a-Al2O3 with a surface OH coverage of 7.2 per nm², MoO2Cl2 adsorbed on a full inhibitor layer of butyltrihydroxysilane (bound by Si(nBu)(OH)3 + OH* → SiC4H11O3* + H2O; 3.6 per nm²), less one molecule per cell,, in-plane cell area 1.11 nm² by r²SCAN+rVV10 (remark: not checked against measurements; one patch of a glass that a learned potential made; the reference layer relaxed to a lower form; the slab has a lower form) => molecular adsorption energy (negative if bound) -0.95 eV
GaF2(NH2)(g) dissociating to GaF2(g) and NH2(g) by B2GP-PLYP-D3(BJ)//ωB97X-D3(BJ) (remark: not checked against measurements) => bond dissociation energy at 0 K 3.72 eV
clean Si(001)-(2×1), reaction Si2H6(g) → Si2H5* + H* (dissociative adsorption; Si2H5 goes to the Ge atom and H to the Si atom) at neighbouring atoms of two dimers in one row (bare Si and bare Ge), in-plane supercell area 2.36 nm² by r²SCAN+rVV10 => zero-point correction to the activation barrier (from the adsorbed state) -0.06 eV, zero-point correction to the transition-state energy (relative to the separated reactants) -0.04 eV, zero-point correction to the adsorption energy before reaction 0.02 eV
amorphous In-Zn mixed oxide with a molar In-to-Zn ratio of 1:3, O atom (neighbours In at 2.08 Å (which has 5 O), Zn at 2.12 Å (5 O), Zn at 2.15 Å (4 O), In at 2.21 Å (5 O); 2.87 Å from the defect) at an O vacancy (charge +2; the missing O was bonded to 2 In and 2 Zn; nearest metals In at 1.6 Å, Zn at 2.8 Å, In at 2.8 Å, Zn at 3.2 Å and Zn at 3.2 Å) by LAK with a full core hole on r²SCAN geometries (remark: such values missed their lab check; a learned potential made the glass; includes a lasting rearrangement of the glass) => shift of the onset of the O K-edge absorption (relative to the same atom without the defect) -0.62 eV, shift of the centroid of the O K-edge absorption (relative to the same atom without the defect) -0.08 eV
rocksalt MgO with 3 Mg replaced by Be in a supercell of 16 formula units, lowest-energy config. found, stress = 0, SG Cm, pseudocubic a ≤ b ≤ c by PBEsol on r²SCAN+rVV10 geometries (remark: not checked against measurements) => mean Born effective charge of Mg along a 1.97 e, mean Born effective charge of Mg along b 1.97 e, mean Born effective charge of Mg along c 1.97 e, mean Born effective charge of Be along a 1.85 e, mean Born effective charge of Be along b 1.84 e, mean Born effective charge of Be along c 1.84 e
interfacial carbon interstitial in coincidence-matched C54-TiSi2(001)/TiN(111) with the TiN slab terminated by Ti, one solute atom per 1.38 nm², matched at 7:19 surface cells, rotated by 4.2°, TiN strained by -3.1% and -3.6%, with a the shortest axis and c the longest by DFT (r2SCAN) (remark: this method missed its lab check; an idealized interface, with no sites tried inside the TiN; may not be fully relaxed; the host has moments that may be an artifact; the interface was relaxed in a higher electronic state; the conductor would break within itself first) => Rice-Wang change in the work of separation per solute atom (negative if embrittling) (solute on the TiN fracture surface) 0.52 eV, change in the work of separation per area (solute on the TiN fracture surface) 0.06 J/m²
oxygen interstitial in a-In2O3, site-averaged, E_F at the CBM, relative to ½O2 by hybrid DFT (HSE06) (remark: a learned potential made the glass; not checked against measurements, and a related check on crystals missed) => formation energy (charge 0) 0.85 eV, formation energy (charge -2) -0.03 eV
β-phase Si3N4(0001) with surface group densities of 6.0 nm⁻² (NH2) and 6.0 nm⁻² (NH), reaction N-SiH(NMe2)2* + N2H4 → N-SiH(NMe2)(NHNH2)* + HNMe2 (co-reactant's ligand exchange; following N-H* + SiH(NMe2)3 → N-SiH(NMe2)2* + HNMe2; the grafted Si is bonded to one NH of the surface), in-plane supercell area 1.50 nm² by r²SCAN+rVV10 => length of the new Si-N bond in the product 1.71 Å
reaction CoCl* → Co* + Cl* on Si-terminated CoSi2(111) precovered with 16.1 Si per nm², slab cell with a surface area of 1.12 nm² by harmonic transition-state theory on rev-vdW-DF2 (remark: this method missed its lab check on clean surfaces' barriers) => log10 of the forward rate constant in s⁻¹ (200 °C) 9.0, log10 of the forward rate constant in s⁻¹ (300 °C) 9.6, log10 of the forward rate constant in s⁻¹ (400 °C) 10.1, log10 of the backward rate constant in s⁻¹ (300 °C, per site at unit coverages) 9.7
rhombohedral Bi2Te3, Al_i, at the chemical-potential limit giving the lowest formation energy, Δμ(Al) = -0.74 eV (elemental reference) by r²SCAN+rVV10 with HSE06 band edges + a hydrogenic model with r²SCAN's band mass (remark: a lower state may be missing; not checked against measurements) => formation energy with Fermi level at valence band top (charge 0) 1.42 eV
monoclinic HfO2 (space group P21/c), Ru_i by G0W0 from r²SCAN + r²SCAN relaxation energies (remark: a lower state may be missing; less sure for a partly filled d or f shell; the host's gap may be too narrow; not converged with the cell's size; not checked against measurements) => transition level above valence band (+2/+1) 2.79 eV, transition level above valence band (+1/0) 3.93 eV, transition level above valence band (0/-2) 5.00 eV
SiBCN glass (H atomic fraction 8%, model stoichiometry Si28B24N54C8H10), reaction Si-N + NH3 → Si-NH2 + H-N of one molecule with one Si-N bond, at one 1.84 Å bond picked for a low transition state and for a low product, with the attacked Si bonded to 4 N, and the leaving N to 3 Si at angles of 108° and 129° to the bond, before the molecule comes by r²SCAN+rVV10 (remark: the glass is a bond-switching model) => Bader charge of the attacked Si 3.05 e, Bader charge of the leaving N -2.28 e
BAs (space group F-43m), slip by 1/6[11-2] on the (111) plane, glide set, 3% normal compression of the slip plane, enthalpy-type fault energy at the fixed normal stress this strain produces by DFT (r2SCAN) => slip vector length 1.953 Å
amorphous In-Ga mixed oxide with a molar In-to-Ga ratio of 2:1, O atom (of a hydroxyl; neighbours Ga at 1.83 Å (which has 4 O), In at 2.16 Å (6 O); H at 0.979 Å; 0.98 Å from the defect) at interstitial H (charge -1; as a hydroxyl; nearest metals Ga at 2.3 Å, In at 2.6 Å, Ga at 2.7 Å, In at 3.0 Å and Ga at 3.5 Å) by r²SCAN ΔSCF (remark: a learned potential made the glass; it may ionize in a larger cell; metals trap two of the electrons, and in HSE06 such forms are almost never as stable as charge +1; includes a lasting rearrangement of the glass; without the cell's charged background, about 0.2 eV higher per unit of positive charge) => core-level O 1s binding-energy shift (relative to its element's mean in the defect-free film) 2.07 eV
an O vacancy near the interface of amorphous HfO2 on monolayer WSe2, 1.5 Å into the amorphous HfO2 from interface 2, at a site bonded to 3 Hf by HSE06+D3(BJ) (remark: one site in one model) => net spin moment (charge state 0) 0.00 μB, shortest distance across the vacancy, Hf-Hf (charge state 0) 3.17 Å
SiBr2I + I⁺ + 2e⁻ channel in the electron ionization of gas-phase SiBr2I2 by ωB97M-V//ωB97X-D3(BJ) (remark: not checked against measurements) => thermochemical threshold energy at 0 K 13.20 eV
step in which adsorbed CH2C(O)CC(C)O and adsorbed O react to give adsorbed CHC(O)CC(C)O and adsorbed OH on Mo(321) by harmonic transition-state theory on rev-vdW-DF2 (remark: this method missed its lab check on barriers) => log10 of the forward rate constant in s⁻¹ (200 °C, per site at unit coverages) 1.7, log10 of the forward rate constant in s⁻¹ (300 °C, per site at unit coverages) 3.7, log10 of the forward rate constant in s⁻¹ (400 °C, per site at unit coverages) 5.1, log10 of the backward rate constant in s⁻¹ (300 °C, per site at unit coverages) 5.1
gas-phase formation of Ga(C2H5)2(CH3O) and C2H6 from Ga(C2H5)3 and CH3OH by protonolysis by PBE0-D3(BJ)//ωB97X-D3(BJ) => reaction enthalpy at 298 K -89.3 kJ/mol
amorphous In-Ga-Zn oxide (In:Ga:Zn = 2:1:3), Zn atom (bonded to 4 O; 3.53 Å from the defect) at interstitial H (charge +1; as a hydroxyl; nearest metals In at 2.3 Å, Zn at 2.5 Å, In at 2.6 Å, Zn at 3.0 Å and In at 3.1 Å) by HSE06 on r²SCAN geometries (remark: such values missed their lab check; a learned potential made the glass; the sign means little, as η is near 1) => quadrupole coupling C_Q of ⁶⁷Zn 9.5 MHz
a free-standing (001) film of 6 cation layers cut from tetragonal (P42/nmc) ZrO2, indexed on a 3.6 × 3.6 × 5.2 Å cell, with 1 × (O replaced by 2 F) on each face per 26 Å² cell by LDA on r²SCAN+rVV10 geometries (remark: not checked against measurements) => energy of the crystal that it was cut from relative to the bulk monoclinic (P21/c) phase 54.7 meV per cation
GaSb (space group F-43m), Ge substituting for Sb at the (111) coherent twin boundary, rotation twin, q = -1 by HSE06 on r²SCAN geometries (remark: not checked against measurements) => segregation energy (on the site nearest the fault plane, negative if bound, from the side of the polar fault on which the guest's energy is lower) 0.031 eV, segregation energy (on the lowest site near the fault, negative if bound, from the side of the polar fault on which the guest's energy is lower) 0.001 eV
gas-phase reaction Zr(NMe2)3(NEtMe) → Zr(NHMe)(NMe2)3 + C2H4 by CCSD(T)//PBE0-D3(BJ) (remark: not checked against measurements) => reaction enthalpy at 298 K 86.3 kJ/mol
fluorine interstitial (F_i) in amorphous In-Ga oxide with In:Ga = 3:1, site occupied as fluoride at defect charge -1, F lying 2.02 Å from one Ga and 2.39 and 2.44 Å from two In cations, electron chemical potential at the CBM, ½F2 reference state by hybrid DFT (HSE06) (remark: a learned potential made the glass; not checked against measurements; one site in one model) => formation energy (charge -1) -2.44 eV
amorphous In-Ga-Zn oxide (In:Ga:Zn = 2:2:1), O atom (bonded to 3 In and 1 Ga; to 2 In and 1 Ga without the defect; 3.18 Å from the defect) at interstitial H (charge -1; as H on metal; nearest metals Ga at 1.6 Å, In at 2.7 Å, Zn at 2.8 Å, In at 3.1 Å and Ga at 3.5 Å) by LAK on r²SCAN geometries (remark: such values missed their lab check; a learned potential made the glass; usually not the lowest form at this charge; includes a lasting rearrangement of the glass) => quadrupole coupling C_Q of ¹⁷O 3.42 MHz
c-Si, Sn_Si–C_i pair, charge -1, spin 1/2, about Cs symmetry, nucleus: Sn with 4 Si at 2.55 to 2.63 Å, part of the defect, 3.24 Å from the atom with the most spin by hybrid DFT (HSE06) (remark: probably depends on the cell's size) => net spin on the atom (in its Voronoi cell) 0.031 electrons, net s spin on the atom (in its PAW sphere) 0.011 electrons, net p spin on the atom (in its PAW sphere) -0.006 electrons, net d spin on the atom (in its PAW sphere) 0.013 electrons, net f spin on the atom (in its PAW sphere) 0.001 electrons
ligand-exchange intermediate for Ni(CH2CHCH2)2(g) + AlCl3(g) → Ni(CH2CHCH2)Cl(g) + Al(CH2CHCH2)Cl2(g), singlet, both breaking and forming bonds present by ωB97X-D3(BJ) => entropy at 298 K and 1 bar relative to the separated reactants -163.0 J/(mol K), total Hirshfeld charge on the first reactant's atoms 0.23 e
CaRh3B2 (space group P6/mmm), r2SCAN structure by LAK + Boltzmann transport with a constant mean free path (remark: the same calculation in r2SCAN missed its lab check; a component's sign depends on the scattering that is assumed) => ordinary weak-field Hall coefficient at 295 K (negative if electron-like) (field along a) -0.147 ×10⁻¹⁰ m³/C, ordinary weak-field Hall coefficient at 295 K (negative if electron-like) (field along c) 2.19 ×10⁻¹⁰ m³/C, ordinary weak-field Hall coefficient at 295 K (negative if electron-like) (averaged over directions) 0.631 ×10⁻¹⁰ m³/C
Σ9 (111)/(-1-15)[1-10] asymmetric tilt grain boundary in rock-salt TiN by DFT (r2SCAN) (remark: not checked against measurements; a lower structure may exist) => work of separation 2.69 J/m²
the gas-phase ion-pair formation e⁻ + TiCp(NMe2) → TiCp⁺ + NMe2⁻ + e⁻ by B2GP-PLYP-D3(BJ)//ωB97X-D3(BJ) (remark: not checked against measurements) => thermochemical threshold energy at 0 K 8.76 eV
In-Ga-Zn oxide (amorphous, 4:1:1 metal atomic ratio), Zn atom (neighbours O at 1.89, 1.99 and 2.11 Å; H at 1.66 Å; nearest metal Ga at 2.74 Å; 1.66 Å from the defect) at interstitial H (charge -1; as H on metal; nearest metals Zn at 1.7 Å, In at 2.1 Å, Ga at 2.2 Å, In at 3.2 Å and In at 3.7 Å) by HSE06 ΔSCF on r²SCAN geometries (remark: not checked against measurements; a learned potential made the glass; usually not the lowest form at this charge; includes a lasting rearrangement of the glass; without the cell's charged background, about 0.2 eV higher per unit of positive charge) => core-level Zn 2p binding-energy shift (relative to its element's mean in the defect-free film) 0.11 eV
Ni13Ga9 (space group C2/m), r2SCAN-relaxed structure, b < c < a by HSE06 + Boltzmann transport with a constant mean free path (remark: not checked against measurements) => transverse orbital magnetoresistance Δρ/ρ (averaged over three axes, with field times mean free path at 100 T nm) 3.2 %, transverse orbital magnetoresistance Δρ/ρ (averaged over three axes, with field times mean free path at 1000 T nm) 70 %, longitudinal orbital magnetoresistance Δρ/ρ (averaged over three axes, with field times mean free path at 100 T nm) 1.7 %, longitudinal orbital magnetoresistance Δρ/ρ (averaged over three axes, with field times mean free path at 1000 T nm) 26 %
gas-phase dissociative electron attachment e⁻ + InMe(OH2) → In(OH2) + CH3⁻ by CCSD(T)//ωB97X-D3(BJ) (remark: not checked against measurements) => thermochemical threshold energy at 0 K 2.26 eV